First-principles data

| Compound | Symmetry | System | Theory | Mean initial-state E$_B$(In 3d5/2) [eV] | Range of initial-state In 3d5/2 binding energies across sites [eV] |
|---|---|---|---|---|---|
| InAsSe$_3$ | Cmc2$_1$ | element: In | r2SCAN, initial state alone | 443.45 | 0.00 |